Simulation summary

[HSE06 hybrid DFT] yttrium iridium aluminum boride (YIr3AlB) (space group P6_3/mmc) (remark: doubtful: the cell and its end members may not have kept one structure): energy of mixing from YIr3B2 and YIr3Al2 in the P6/mmm structure = 198.1 meV/atom